DFT results

Within SCAN, a Ga substitutional on Cd (GaCd) in tetragonal CdS (I4/mmm, no. 139) (+3% biaxial strain in the (001) plane, 1/16 doping) (remark: doubtful: it includes the strain energy of another functional's geometry) is found to have a substitutional energy of 0.6 eV.
A Te substitutional on S (TeS) (site 3 of 3) in trigonal HfSSe (P3m1, no. 156) (substituted fraction x = 1/12) was studied in LDA (remark: doubtful: it includes the strain energy of another functional's geometry), where its substitutional energy equals 1.4 eV.
Within r2SCAN+rVV10, a Cd substitutional on Al (CdAl) (site 7 of 7) in triclinic Os4Al13 (P-1, no. 2) (substituted fraction x = 1/26) (remark: doubtful: it includes the strain energy of another functional's geometry) is found to have a substitutional energy of 1.7 eV.
Within PET-OMat-S (machine-learned potential), an Al substitutional on Zn (AlZn) in CsCl-type ZnLa (Pm-3m, no. 221) (substituted fraction x = 1/16) is found to have a substitutional energy of 0.0 eV.
Within SCAN, a Sb substitutional on Te (SbTe) in cubic ZnHg3Te4 (P-43m, no. 215) (substituted fraction x = 1/16) (remark: doubtful: it includes the strain energy of another functional's geometry) is found to have a substitutional energy of 0.7 eV.
A Mo substitutional on Ti (MoTi) in orthorhombic TiHfC2 (Pmmn, no. 59) (substituted fraction x = 1/8) was studied in PW91 (remark: doubtful: it includes the strain energy of another functional's geometry), where its substitutional energy equals 1.3 eV.
An Al substitutional on Pb (AlPb) in triclinic TiPbO3 (P-1, no. 2) (substituted fraction x = 1/8) was studied in PET-OMat-S (machine-learned potential), where its substitutional energy equals -2.4 eV.
C substituting for N (next to 3 Mg and 1 Sn) in MgSnN2 (R3m) (1 in 14) was studied in SevenNet-0 (machine-learned potential), where its substitutional energy equals 3.1 eV.
A Hf substitutional on Ti (HfTi) in r-Al2Ti (substituted fraction x = 1/8) was studied in PET-MAD-S 1.6 (machine-learned potential), where its substitutional energy equals 0.2 eV.
Within GGA-PBE, a Sb substitutional on Te (SbTe) (next to 1 Cd and 3 Hg) in trigonal Hg2CdTe3 (P3m1, no. 156) (substituted fraction x = 1/12) (remark: doubtful: it includes the strain energy of another functional's geometry) is found to have a substitutional energy of 1.2 eV.
Within PET-OMat-S (machine-learned potential), a Ga substitutional on Si (GaSi) (next to 4 C) in monoclinic Si4C3Ge (Pm, no. 6) (substituted fraction x = 1/16) is found to have a substitutional energy of -0.2 eV.
Within PET-OMAD-S (machine-learned potential), Se substituting for Br in Au2BrI (Amm2) (1 in 8) (remark: doubtful: it includes the strain energy of another functional's geometry) is found to have a substitutional energy of 0.8 eV.
A Cd substitutional on Mg (CdMg) in hexagonal MgB2 (substituted fraction x = 1/8) was studied in MACE-MPA-0 (machine-learned potential), where its substitutional energy equals 2.1 eV.
A Ge substitutional on P (GeP) in orthorhombic BP (Imm2, no. 44) (-1.2% biaxial strain in the (110) plane, 1/16 doping) was studied in GGA-PBEsol (remark: doubtful), where its substitutional energy equals 2.0 eV.
Within r²SCAN, a Ga substitutional on Ge (GaGe) in rhombohedral CdGeO3 (R-3c, no. 167) (substituted fraction x = 1/8) is found to have a substitutional energy of 1.0 eV.
A Zn substitutional on Pd (ZnPd) in monoclinic PdPtSi (C2/m, no. 12) (substituted fraction x = 1/8) was studied in PET-OMAD-S (machine-learned potential) (remark: doubtful), where its substitutional energy equals 1.4 eV.
Within PET-OMat-S (machine-learned potential), Al substituting for Sn (next to 4 S and 2 Te) in Sn2S3Te (Ima2) (1 in 8) is found to have a substitutional energy of -1.0 eV.
Within GGA-PBE, an Y substitutional on Zr (YZr) in rhombohedral ZrHfC2 (R-3m, no. 166) (in-plane biaxial strain of +1%, (0001) orientation (pseudocubic {111}), 1-in-8 substitution) is found to have a substitutional energy of 1.7 eV.
Cd substituting for Al (site 2 of 2) in InGa3Al2N6 (P3m1) (1 in 6) was studied in LDA (remark: doubtful: it includes the strain energy of another functional's geometry), where its substitutional energy equals 5.2 eV.
An In substitutional on Ga (InGa) (4-fold site) in inverse spinel Ga2MgO4 (Imma, no. 74) (substituted fraction x = 1/16) was studied in LDA (remark: doubtful: it includes the strain energy of another functional's geometry), where its substitutional energy equals 1.1 eV.
A Cd substitutional on In (CdIn) in rhombohedral In2Sc3N5 (R-3m, no. 166) (substituted fraction x = 1/6) was studied in r²SCAN, where its substitutional energy equals 1.8 eV.
Within GGA-PBE, a Pt substitutional on Cu (PtCu) in cubic InCu2La (Fm-3m, no. 225) (substituted fraction x = 1/16) (remark: doubtful: it includes the strain energy of another functional's geometry) is found to have a substitutional energy of -0.8 eV.
A Hf substitutional on Ti (HfTi) (site 2 of 2) in trigonal Ti3LiS6 (P-3m1, no. 164) (substituted fraction x = 1/9) was studied in PBE+D3(BJ), where its substitutional energy equals -0.6 eV.
A Nb substitutional on W (NbW) (site 2 of 4) in trigonal W4SeTe7 (P3m1, no. 156) (substituted fraction x = 1/12) was studied in MACE-MPA-0 (machine-learned potential) (remark: doubtful: it includes the strain energy of another functional's geometry), where its substitutional energy equals -1.0 eV.
Within r2SCAN+rVV10, a Bi substitutional on W (BiW) in trigonal MoWSe2Te2 (P3m1, no. 156) (+2.25% biaxial strain in the (0001) plane, 1/4 doping) (remark: doubtful: it includes the strain energy of another functional's geometry) is found to have a substitutional energy of 3.9 eV.
Within r²SCAN, a Sn substitutional on Al (SnAl) in rhombohedral AlGaNAs (R3m, no. 160) (substituted fraction x = 1/7) (remark: doubtful: it includes the strain energy of another functional's geometry) is found to have a substitutional energy of 0.7 eV.
A Fe substitutional on Ga (FeGa) (site 6 of 8) in trigonal Ga4Se3S (P3m1, no. 156) (substituted fraction x = 1/24) was studied in SevenNet-l3i5+D3(BJ) (machine-learned potential), where its substitutional energy equals 1.1 eV.
Within SevenNet-0 (machine-learned potential), an As substitutional on Si (AsSi) (4-fold site) in tetragonal CuZrSi2 (P4/nmm, no. 129) (substituted fraction x = 1/16) is found to have a substitutional energy of -0.2 eV.
Al substituting for Si in β-Y2Si2O7 (C2/m) (1 in 6) was studied in PET-OMat-S (machine-learned potential), where its substitutional energy equals 1.8 eV.
A P substitutional on S (PS) in trigonal Ga2In2SSe3 (P3m1, no. 156) (substituted fraction x = 1/4) was studied in LDA (remark: doubtful: it includes the strain energy of another functional's geometry), where its substitutional energy equals 1.4 eV.
Mg substituting for Ti in Ti3Pt (Pm-3n) (1 in 24) was studied in PET-MAD-S 1.6 (machine-learned potential), where its substitutional energy equals 0.9 eV.
A Bi substitutional on Co (BiCo) in tetragonal CoCl2 (I-42d, no. 122) (substituted fraction x = 1/10) was studied in revPBE (remark: doubtful: it includes the strain energy of another functional's geometry), where its substitutional energy equals 0.4 eV.